When chlorine on the tellurium site in Sc10Sb3Te3 (space group P-62m, No. 189) (1 in 6) is calculated with r2SCAN, the DOS within ~0.4 eV of EF is 0.804 states/eV per atom.